Computed values

bixbyite indium oxide, Zn substituting for In next to Ge substituting for In (Zn(In)–Ge(In)), charge +1, spin 1/2, on the In site with 6 O at a mean 2.18 Å and the In site with 6 O at a mean 2.19 Å, about C1 symmetry, nucleus: In with 6 O at 2.11 to 2.27 Å, 2.27 Å from the atom with the most spin; r²SCAN on HSE06 geometries (remark: a lower, rearranged state exists; the isotropic part lacks core polarization); ¹¹⁵In isotropic hyperfine constant -89.4 MHz; axial component of the ¹¹⁵In hyperfine tensor, (A∥ − a_iso)/2 -0.95 MHz